Computed values

cubic YTiAl₄ [F4̄3m, cubic] | N12 | density of states within about 0.2 eV of the Fermi energy: 0.521 states/eV per atom
Xe [P63/mmc], at 3 GPa | HSE06+D3 | V/N: 45.5 Å3/atom
orthorhombic Cd₂STe [Pmn2₁, orthorhombic], external pressure of 2 GPa | DFT-PBEsol | calculated bandgap energy: 0.40 eV
monoclinic Hf₂ZrTiS₄Se₄ [C2/m, monoclinic] | rev-vdW-DF2 (remark: doubtful: it includes the strain energy of another functional's geometry) | formation energy per atom: -1.48 eV per atom
Ruddlesden-Popper Ba₂SnO₄ [I4/mmm, tetragonal], +1.6% (001) biaxial strain, out-of-plane dimension fixed | DFT-PBEsol (remark: without LO-TO splitting) | highest optical phonon frequency at Γ: 542 cm-1
monoclinic Zn₄Pb₂Se₄TeS [Cm, monoclinic] | DFT-r2SCAN | effective mass of electrons: 0.49 m_e
monoclinic Ba₂CdB₂O₆ [C2/m, monoclinic] | SevenNet-0 (machine-learned potential) | V/N: 14.3 Å3/atom
trigonal Ta₂NbSi₂C₅ [P3m1, trigonal] | r2SCAN+SOC | calculated bandgap energy: 0.00 eV